Calculated properties

| Crystal | Space group | Case | Functional | Result |
|---|---|---|---|---|
| V3ReS4Se4 | No. 187 | - | PBE+D3(BJ) | cell volume per atom 18.0 Å³ per atom |
| ordered PbS0.25Se0.75 | No. 139 | - | r²SCAN | ΔE_f -0.69 eV atom⁻¹ |
| EuPbS2 | No. 166 | -1.5% (0001) biaxial strain | GGA-PBE | cell volume per atom 26.1 Å³ per atom |
| Ge2Ga2Se5 | No. 164 | - | SCAN | mean density of states in a window of roughly ±0.2 eV centred on E_F 0.147 states/eV per atom |